Simulation summary

Tm2Te5 (Cmcm)
functional: r2SCAN+rVV10
remark: 4f levels left out
theoretical E_gap: 0.00 eV

ordered Cs1.5Rb0.5MoS4 (P-3m1)
functional: r2SCAN+rVV10
theoretical smallest direct band-gap energy Eg,dir: 2.05 eV

MgAl2Br8 (C2/c)
functional: r2SCAN+rVV10
average electron effective mass: 0.38 m0

Mg2YAs2 (P-3m1)
functional: DFT (r2SCAN)
V/N: 22.2 Å³ per atom